- RuGe4 in P3121: PET-OMat-S (machine-learned potential) (remark: without LO-TO splitting) highest Γ-point phonon frequency 243 1/cm
- Ga6N3As2Sb in Cm: r2SCAN formation energy -0.19 eV atom⁻¹
- GaAl3Os2 in C2: r2SCAN volume 13.9 Å³/atom
- TiMn2 in Fd-3m, spins up-up-down-down: LDA net magnetic moment μ 0.00 μ_B/atom